Formula & Symmetry & Case & Method & Result \\
\hline
GaRuZn & Pmmm, #47 & - & DFT (LDA) & N(E) within ~0.2 eV of E$_{F}$ 0.454 states/eV per atom; avg. Fermi velocity v$_{F}$ 6.295 10⁵ m/s \\
SnAg$_{5}$ & C2, #5 & under biaxial strain of -1% in the (100) plane & DFT-r2SCAN & maximum first-shell Sn–neighbour separation r$_{max}$ 2.986 Å; strain along the (100) plane normal 1.319 % \\
SnSi7 & I-42m & -1% biaxial strain in the (001) plane & DFT-r2SCAN & volume 21.4 Å^3/atom \\
Ta4RhAu3 & I4/mmm & - & PBEsol+DMFT & maximum long-time d-shell magnetic moment in the paramagnetic phase 0.077 μ_B; maximum equal-time d-shell moment 1.229 μ_B; QP mass enhancement 1.016 \\
SnInAgZr & Pmmm, #47 & - & PET-OMAD-S (machine-learned potential) & compression modulus 91 GPa \\
ZnRhSr$_{2}$ & Amm2, #38 & - & DFT-HSE06 & calculated bandgap 0.00 eV \\
MgCaSe$_{2}$ & R$\bar{3}$m, #166 & - & DFT-r2SCAN & unit cell dimension a 4.034 Å; unit-cell parameter c 19.77 Å; density ρ 3.975 g/cc; average nearest-neighbor distance 2.815 Å \\
AlSnO3 & P-31m & - & DFT-PBEsol & C13 54.08 GPa; C33 158.5 GPa; C44 23.86 GPa; ν (Hill average) 0.314; speed of sound (longitudinal, polycrystalline) 6.053 km s⁻¹; transverse wave speed c$_{T}$ in a polycrystalline solid 3.153 km s⁻¹ \\
ordered TaNi$_{2}$Al$_{1.5}$Ga$_{1.5}$ & I4/mmm, #139 & - & BEEF-vdW & enthalpy of formation -0.40 eV per atom \\
AgCd2InS4 & I-42m & at 6 GPa & GW (G0W0@HSE06) & calculated minimum direct band gap 2.107 eV \\
Zn$_{3}$PbS$_{2}$Te$_{2}$ & R3m, #160 & - & vdW-DF-cx & enthalpy of formation -0.49 eV per atom \\
Cs2GaScO4 & P2/m & - & DFT-PBEsol & conduction-band effective mass 0.44 m_0 \\
SrBa$_{2}$S$_{3}$ & Immm, #71 & - & DFT (LDA) & calculated minimum direct band gap 2.039 eV \\
A15 trichromium silicide & - & under biaxial strain of -3% in the (111) plane & DFT-HSE06 & N(E) within ~0.2 eV of E$_{F}$ 0.483 states/eV per atom; strain energy E$_{s}$ 35.64 meV/atom; average of the two in-plane principal stresses (tension taken as positive) -18.14 GPa \\
PdSrSb & P$\bar{6}$m2, #187 & - & DFT (LDA) & enthalpy of formation -0.93 eV per atom \\
Al$_{6}$CuPt$_{2}$ & P$\bar{3}$m1, #164 & - & DFT-PBEsol & volume 16.6 Å^3/atom \\